Task: estimate the r2SCAN+rVV10//rev-vdW-DF2 result for the reaction SiH3CH3* → SiH2CH3* + H* on Ni/Si-terminated NiSi(111) precovered with 2.6 Si per nm² (1.16 nm² cell) (remark: not checked against measurements).
Answer: reaction energy (each species adsorbed separately) -0.92 eV